P impurity at the hcp Ru (10-11)[1-210] symmetric tilt GB (1.52 at/nm² of solute) was studied in RPBE (remark: the same calculation in r2SCAN missed its lab check), where its lowest segregation energy E_seg,min with respect to the most stable solute site in bulk Ru (negative if bound) equals -1.05 eV.